According to DFT-HSE06, Mo at the Hf position in monoclinic hafnium oxide [P2_1/c, no. 14] has a closest molybdenum–oxygen distance, charge state -4 of 2.09 Å and a distance of the Mo atom from the lattice site, charge -4 of 0.63 Å.
At the DD-RSH-CAM level, Mo at the Zr position in baddeleyite (zirconia) (remark: this charge state isn't settled) shows a closest molybdenum–oxygen distance, charge state +2 of 1.78 Å, a distance of the Mo atom from the lattice site, charge +2 of 0.08 Å, a closest molybdenum–oxygen distance, charge state +1 of 1.87 Å, a distance of the Mo atom from the lattice site, charge +1 of 0.07 Å, a closest molybdenum–oxygen distance, charge state 0 of 2.01 Å and a distance of the Mo atom from the lattice site, charge 0 of 0.04 Å.